First-principles data

[rev-vdW-DF2] Cr(CO)6/Mo(110), clean surface, molecularly adsorbed at 0.89 per nm²: shortest bond from adsorbate C to surface Mo = 2.14 Å